crystal; symmetry; system; theory; remark; solute-vacancy binding energy (positive if they attract) [eV]
titanium trialuminide; I4/mmm, #139; vacancy-assisted rhenium migration, Re substituting for Al together with an Al vacancy as the initial state, whose lowest-energy solute-vacancy complex places Re on an Ti site; r²SCAN; "not checked against measurements; the host rearranges differently round the pair and the lone vacancy"; 0.85
Nb₄N₃; I4/mmm, #139; vacancy-assisted rhenium migration, substituting for Nb, as a complex with a vacant Nb site; optB86b-vdW on r2SCAN geometries; not checked against measurements; 0.16
nickel monosilicide; Pnma, #62; vacancy-assisted iridium migration, Ir on an Si site next to an Si vacancy, the lowest-energy complex having Ir shifted to Ni's site, axis order b < a < c; r²SCAN; "not checked against measurements; the host rearranges differently round the pair and the lone vacancy"; 1.07
Ni3Si; Pm-3m; Ir migration by the vacancy mechanism, on Ni's site, paired with a vacancy of Ni; r²SCAN; not checked against measurements; 0.18
ScAl; Pm3̄m, #221; vacancy-assisted calcium migration, substituting for Sc, as a complex with a vacant Sc site; PBEsol on r2SCAN geometries; not checked against measurements; 0.10
Ru₂Al₃; I4/mmm, #139; vacancy-assisted palladium migration, substituting for Ru, as a complex with a vacant Ru site; optB86b-vdW on r2SCAN geometries; not checked against measurements; 0.17
zirconium diboride; P6/mmm, #191; vacancy-assisted magnesium migration, substituting for Zr, as a complex with a vacant Zr site; optB86b-vdW on r2SCAN geometries; "not checked against measurements; may not be converged with the cell's size"; -0.28
V2AlC; P63/mmc; Rh migration by the vacancy mechanism, on Al's site, paired with a vacancy of Al; PBEsol on r2SCAN geometries; not checked against measurements; -0.07
niobium trialuminide; I4/mmm, #139; vacancy-assisted yttrium migration, substituting for Al, as a complex with a vacant Al site; r²SCAN; not checked against measurements; 0.36
HfC; Fm-3m; Zr migration by the vacancy mechanism, on Hf's site, paired with a vacancy of Hf; RPBE on r2SCAN geometries; not checked against measurements; 0.05
rhodium silicide; Pnma, #62; vacancy-assisted nickel migration, Si-substitutional, in a pair with V_Si, axes chosen so that c > a > b; RPBE on r2SCAN geometries; not checked against measurements; 0.16
titanium disilicide; Cmcm, #63; vacancy-assisted iridium migration, on the Ti site, paired with a V_Ti, axes a < c < b; r²SCAN; not checked against measurements; 0.15
Ti₂AlN; P6₃/mmc, #194; vacancy-assisted manganese migration, substituting for Al, as a complex with a vacant Al site; optB86b-vdW on r2SCAN geometries; not checked against measurements; -0.05
rhodium aluminide; Pm3̄m, #221; vacancy-assisted manganese migration, substituting for Rh, as a complex with a vacant Rh site; r²SCAN; not checked against measurements; -0.09
PtAl2; Fm-3m; Ta migration by the vacancy mechanism, on Al's site, paired with a vacancy of Al; RPBE on r2SCAN geometries; not checked against measurements; 0.11
nickel disilicide; Fm3̄m, #225; vacancy-assisted molybdenum migration, substituting for Ni, as a complex with a vacant Ni site; RPBE on r2SCAN geometries; not checked against measurements; 0.17